First-principles data

GaAs, arsenic-site chlorine, charge 0, atom: Cl with 4 Ga at 2.41 to 2.98 Å, part of the defect by HSE06 ΔSCF on r2SCAN geometries (remark: such values missed their lab check, which had only other elements; one k-point can split like atoms by about 0.3 eV) -> Cl 2p BE shift referenced to the chlorine-on-arsenic defect with charge +2 -0.93 eV
α-Al₂O₃ (R3̄c, #167), chlorine-vacancy pair (Cl_O–V_O), charge +1, atom: Cl with 4 Al at 2.15 to 2.29 Å and 9 O at 2.64 to 2.78 Å, part of the defect by HSE06 ΔSCF on r2SCAN geometries (remark: such values missed their lab check, which had only other elements) -> Cl 2p BE shift referenced to the chlorine-on-oxygen defect with charge +1 -0.23 eV
2H-WS₂, chlorine-vacancy pair (Cl_S–V_S), 2H polytype, at the measured lattice, charge -1, atom: Cl with 3 W at 2.43 to 2.44 Å and 2 S at 3.10 Å, part of the defect by PBEsol ΔSCF on r2SCAN geometries (remark: such values missed their lab check, which had only other elements) -> Cl 2p BE shift referenced to the chlorine-on-sulfur defect with charge +1 -1.07 eV
monoclinic ZrO₂ (P2₁/c, #14), chlorine-vacancy pair (Cl_O–V_Zr), charge -3, on the O site with 3 Zr at 2.05 to 2.16 Å, atom: Cl with 2 Zr at 2.50 to 2.59 Å and 9 O at 2.74 to 3.15 Å, part of the defect by PBEsol ΔSCF on r2SCAN geometries (remark: such values missed their lab check, which had only other elements) -> Cl 2p BE shift referenced to the chlorine-on-oxygen defect with charge +1 -1.66 eV
2H-WSe₂ (P6₃/mmc, #194), chlorine-hydrogen pair (Cl_Se–Hᵢ), 2H polytype, at the measured lattice, charge 0, atom: Cl with 2 W at 2.54 Å and 2 Se at 2.93 Å, part of the defect by HSE06 ΔSCF on r2SCAN geometries (remark: such values missed their lab check, which had only other elements) -> Cl 2p BE shift referenced to the chlorine-on-selenium defect with charge +1 -2.11 eV
4H-SiC, carbon-site chlorine, 4H polytype, charge -1, on the C site with 4 Si at 1.88 to 1.90 Å, atom: Cl with 4 Si at 2.19 to 2.65 Å, part of the defect by PBEsol ΔSCF on r2SCAN geometries (remark: such values missed their lab check, which had only other elements) -> Cl 2p BE shift referenced to the chlorine-on-carbon defect with charge +3 -2.35 eV
Si, bismuth-chlorine pair (Bi_Si–Clᵢ), charge 0, atom: Cl with 1 Si at 2.09 Å and 1 Bi at 2.71 Å, part of the defect by HSE06 ΔSCF on r2SCAN geometries (remark: such values missed their lab check, which had only other elements; one k-point can split like atoms by about 0.3 eV) -> Cl 2p core-level binding energy shift relative to interstitial Cl in charge state +1 -1.53 eV